DFT results

When CaIn2As2O7 [R32] is calculated with r2SCAN, the computed widest gap in the density of states around EF is 3.242 eV and the computed gap between the highest occupied and lowest unoccupied levels is 3.242 eV.

When a P_Se center (site 3 of 3) in AuY6Se5 [C2/m, no. 12] (20% P) is calculated with r2SCAN, the a is 7.101 Å, the lattice parameter b is 12.28 Å, the unit cell dimension c is 7.057 Å, the average distance from the impurity site to the 6 nearest atoms is 2.815 Å and the volume change per atom is -1.585 %.

We ran PET-OMat-S (machine-learned potential) on Nb3HfCa4N8 [R-3m, no. 166] and found that its Hill shear modulus is 130.9 GPa, its Young's modulus (Voigt–Reuss–Hill average) is 316.0 GPa, its c11 is 368.0 GPa, its c12 is 90.63 GPa, its c13 is 91.79 GPa and its c33 is 335.6 GPa.

We ran PBEsol on Pd4NiIr4 [Imm2, no. 44] and found that its volume is 14 Å³ per atom.

We ran vdW-DF-C09 on the (11-20) surface of Ni2LaBaAs2 [P-3m1, no. 164] (8.2 Å film) and found that its electron work function is 3.0 eV.

When the (110) surface of Sc6Se5 [C2/m, no. 12] (10.8 Å film) is calculated with HSE06 (remark: doubtful: it includes the strain energy of another functional's geometry), the γ_surf is 0.9 J/m^2.

We ran HSE06@PBE on the (010) surface of MoNaO3F [P21/m, no. 11] (3.7 Å film) and found that its computed band gap is 5.7 eV.

We ran mBEEF on the (0001) surface of Zr3Y [P63/mmc, no. 194] (5.2 Å film) and found that its electron work function is 3.5 eV.

We ran PBEsol on Au2InSb [R-3m, no. 166] and found that its formation energy is -0.1 eV atom⁻¹.

We ran HSE06 on the (001) surface of Al2MoO6 [P42/mnm] (8.6 Å film) and found that its computed minimum vertical band gap is 3.030 eV.

We ran PBEsol on a V_O (q = 0) center (next to 4 Mg and 2 Ni) in Ni3Mg5O8 [R-3m, no. 166] (32-atom cell, from the pure elements) and found that its formation enthalpy is 4.8 eV.

We ran HSE06 on a Ge_Sn center in SnHgAs2 [I-42d, no. 122] (1 in 8) and found that its energy of substitution is 0.2 eV.

When the (11-20) surface of NiCsBr3 [P63/mmc, no. 194] (7.4 Å film) is calculated with HSE06, the E_vac − E_VBM is 6.7 eV.

When As substituting for Se (site 3 of 3) in Ge2SSe3 [Cm] (5.56% As) is calculated with LDA, the total spin moment ms of the cell is 1 Bohr magnetons and the largest atomic spin magnetic moment is 0.274 Bohr magnetons.

We ran r2SCAN+rVV10 on a V_Pd (q = 0) center in PdCo4Zr [F-43m, no. 216] (24-atom cell, from the pure elements) and found that its formation enthalpy is 2.6 eV.

When InSnSb [R3m] is calculated with PET-MAD-S 1.6 (machine-learned potential) (remark: without LO-TO splitting), the highest-frequency Γ mode without LO–TO splitting is 140 cm⁻¹.